Simulation summary

Zn5Se2Te3 (space group R3m) | MS1 | hole conductivity effective mass (directional harmonic mean) 0.246 m_0
PbSi7C8 (space group F-43m) | GFN1-xTB (tight binding) | hole conductivity effective mass (directional harmonic mean) 0.904 m_0 | GH 121.5 GPa | VRH Young's modulus 300.9 GPa | elastic constant C11 303.5 GPa | elastic constant C12 135.6 GPa
Lu2MoO6 (space group I-42m) | DFT (PBEsol) (remark: doubtful) | hole conductivity effective mass (directional harmonic mean) 2.079 m_0
Cs3CuF6 (space group P-1) | r2SCAN+D3(BJ)-ATM (remark: doubtful) | hole conductivity effective mass (directional harmonic mean) 1.817 m_0
CsNaCdTe2 (space group I-4m2) | DFT-LDA | hole conductivity effective mass (directional harmonic mean) 0.302 m_0
GaVO4 (space group Cmcm) | DFT (PBEsol) | hole conductivity effective mass (directional harmonic mean) 1.757 m_0 | GH 58.71 GPa | VRH Young's modulus 148.2 GPa | Poisson's ratio (Voigt–Reuss–Hill average) 0.262 | longitudinal acoustic velocity (polycrystalline average) 6.396 km/s
Pb3CdS2Se2 (space group R3m) | DFT-LDA | hole conductivity effective mass (directional harmonic mean) 0.187 m_0
NaSr2SbO (space group P4/mmm) | DFT-LDA | hole conductivity effective mass (directional harmonic mean) 0.124 m_0
Cs2AuI (space group P4/mmm) | DFT (PBEsol) | hole conductivity effective mass (directional harmonic mean) 0.439 m_0 | GH 8.24 GPa | VRH Young's modulus 20.50 GPa | elastic constant C11 24.43 GPa | elastic constant C12 7.93 GPa
InSc2Al2N5 (space group Imm2) | DFT (PBEsol) (remark: doubtful) | hole conductivity effective mass (directional harmonic mean) 1.106 m_0
BaAcGaO4 (space group I4mm) | DFT (PBEsol) | hole conductivity effective mass (directional harmonic mean) 1.244 m_0 | GH 61.68 GPa | VRH Young's modulus 160.8 GPa | elastic constant C11 211.7 GPa | elastic constant C12 84.43 GPa
KRhTe2 (space group R-3m) | DFT (r2SCAN) (remark: doubtful) | hole conductivity effective mass (directional harmonic mean) 0.645 m_0
LaYSe3 (space group Fdd2) | rVV10 | hole conductivity effective mass (directional harmonic mean) 0.647 m_0
Li2H4O2BrI (space group Pmm2) | DFT (PBEsol) (remark: doubtful) | hole conductivity effective mass (directional harmonic mean) 0.743 m_0
KNa3Te2 (space group P-4m2) | DFT (r2SCAN) (remark: doubtful) | hole conductivity effective mass (directional harmonic mean) 1.036 m_0
NaAg2TiF7 (space group Cm) | LDA+U (remark: doubtful) | hole conductivity effective mass (directional harmonic mean) 5.491 m_0
Mg2SeTe (space group P4/mmm) | rMS-RPBEl (remark: doubtful) | hole conductivity effective mass (directional harmonic mean) 0.365 m_0
Sr6Te3S2Se (space group C2) | r2SCAN+D3(BJ)-ATM | hole conductivity effective mass (directional harmonic mean) 0.470 m_0 | formation energy referenced to the C2/m phases of Sr6S5Se and Sr6Te5Se 38.47 meV atom⁻¹
Mg2Ge3S3Se2 (space group R-3m) | SOGGA | hole conductivity effective mass (directional harmonic mean) 0.427 m_0
SnZr3SSe7 (space group P3m1) | r2SCAN+rVV10 | hole conductivity effective mass (directional harmonic mean) 0.310 m_0
YAgF4 (space group P4/mmm) | DFT-LDA (remark: doubtful) | hole conductivity effective mass (directional harmonic mean) 8.217 m_0
Ba2YTaO6 (space group C2/m) | DFT (r2SCAN) (remark: doubtful) | hole conductivity effective mass (directional harmonic mean) 1.983 m_0
Cu2YBiO6 (space group R3) | r2SCAN+rVV10 (remark: doubtful) | hole conductivity effective mass (directional harmonic mean) 0.795 m_0 | maximum spin magnetic moment on a single atom 0.759 Bohr magnetons
PCl2Br (space group P1) | TASK | hole conductivity effective mass (directional harmonic mean) 0.721 m_0